Compound & Space group & Method & Result \\
\hline
perovskite NdMnO$_{3}$ & - & r²SCAN+U & electron effective mass along the b axis 0.47 mₑ; electron effective mass along [100] 3.3 mₑ; m$_{e}$* along c 3.8 mₑ \\
Na$_{2}$LiAcBr$_{6}$ & R3, no. 146 & r²SCAN+rVV10 & conduction-band effective mass parallel to the ab plane 0.46 mₑ; m$_{e}$* along c 0.56 mₑ \\
SrBiO$_{3}$ & C2/c, no. 15 & r²SCAN & electron effective mass at 13° from [101] 0.32 mₑ; electron effective mass at 14° from [10−1] 0.46 mₑ; electron effective mass along the b axis 0.55 mₑ \\
RbV(SO4)2 & P-3 & r²SCAN+U & conduction-band effective mass parallel to the ab plane 5.5 mₑ \\
TlNiPaS$_{3}$ & Cmcm, no. 63 & r²SCAN & electron effective mass along [100] 4.2 mₑ; m$_{e}$* along c 13 mₑ; electron effective mass along the b axis 21 mₑ \\
thiourea phase I (CH$_{4}$N$_{2}$S) & - & r²SCAN+rVV10 & electron effective mass along [100] 1.5 mₑ; m$_{e}$* along c 2.7 mₑ; electron effective mass along the b axis 8.0 mₑ \\
BiTaO$_{4}$ & P-1, no. 2 & r²SCAN & conduction-band effective mass at 5° from the c axis 0.64 mₑ; conduction-band effective mass 17° off the bc-plane normal 3.0 mₑ; effective electron mass along a direction 19° from [010] 5.6 mₑ \\
BaCeAcN$_{3}$ & P2$_{1}$/m, no. 11 & r²SCAN & electron effective mass along the b axis 2.3 mₑ; electron effective mass at 8° from [101] 11 mₑ; electron effective mass at 14° from [10−1] 27 mₑ \\
C6H5NS4 & P21/c & r²SCAN+rVV10 & m$_{e}$* at 3° from a 2.6 mₑ; m$_{e}$* at 3° from the ab-plane normal 34 mₑ \\
C17H14Cl2O3 & P-1 & r²SCAN+rVV10 & electron effective mass along [100] 3.9 mₑ \\
Rb$_{2}$NaYCl$_{6}$ & P2$_{1}$/c, no. 14 & r²SCAN+rVV10 & m$_{e}$* at 10° from the ab-plane normal 3.6 mₑ; electron effective mass along the b axis 5.3 mₑ; m$_{e}$* at 10° from a 7.2 mₑ \\
ZrMo2O8 & P-3m1 & r²SCAN+rVV10 & conduction-band effective mass parallel to the ab plane 0.68 mₑ; m$_{e}$* along c 11 mₑ \\